DFT results

r2SCAN-D4/SMD//B3LYP-D4 run on the aqueous cleavage of the Si-O bond of SiF3-OSi(OH)3 (a cluster model of SiO2) by two HF, 3 further explicit waters, etchant at 1 mol/L, its parts already together, associative path (remark: this method missed its lab check) finished: relative Gibbs energy of the pre-reactive complex (25 °C, separated reactants as zero) = 13.6 kJ mol⁻¹, free energy of TS1 (Si–F formation with H transfer) relative to the isolated reactants at 25 °C = 24.4 kJ mol⁻¹, ΔG(INT1, adduct) at 25 °C relative to separated reactants = -6.7 kJ mol⁻¹, Gibbs energy change from the separated reactants to transition state 2 (formation of the Si–F bond accompanied by hydrogen transfer) at 25 °C = 27.3 kJ mol⁻¹, Gibbs free energy change from the separated reactants to the second intermediate, an adduct, at 25 °C = -3.4 kJ mol⁻¹, free energy of the H-transfer transition state TS3 relative to the isolated reactants at 25 °C = 0.7 kJ mol⁻¹